DFT results

gas-phase reaction GaH2(NHtBu) → GaH2(NH2) + Me2C=CH2
functional: CCSD(T)//PBE0-D3(BJ)
remark: not checked against measurements
enthalpy of reaction at 298 K: 63.0 kJ/mol

gas-phase reaction MoH2Cp2 + Si(OH)(OSiH3)3 → MoHCp2(OH) + SiH(OSiH3)3, second reactant: a molecular model of a lone silanol; surface modeled: silica
functional: ωB97M-V//ωB97X-D3(BJ)
remark: not checked against measurements
ΔH<sub>rxn</sub> at 298 K: 148.9 kJ/mol
ΔG of reaction at 100 °C and 1 bar: 155.1 kJ/mol
ΔG of reaction at 200 °C and 1 bar: 156.3 kJ/mol
ΔG of reaction at 300 °C and 1 bar: 157.5 kJ/mol
ΔG of reaction at 400 °C and 1 bar: 158.7 kJ/mol

gas-phase reaction SeHMe → Se + CH4
functional: PBE0-D3(BJ)
remark: not checked against measurements
enthalpy of reaction at 298 K: 147.8 kJ/mol
reaction entropy at 298 K and 1 bar: 95 J/(mol K)

gas-phase reaction Ru(C2H5)Cp(CO)2 + SiCl(OSiH3)3 → RuCpCl(CO)2 + Si(OSiH3)3(CH2CH3), second reactant: a molecular model of a chloride; surface modeled: silica
functional: ωB97M-V//ωB97X-D3(BJ)
remark: not checked against measurements
ΔH<sub>rxn</sub> at 298 K: -5.6 kJ/mol
ΔG of reaction at 100 °C and 1 bar: -2.7 kJ/mol
ΔG of reaction at 200 °C and 1 bar: -2.3 kJ/mol
ΔG of reaction at 300 °C and 1 bar: -1.9 kJ/mol
ΔG of reaction at 400 °C and 1 bar: -1.6 kJ/mol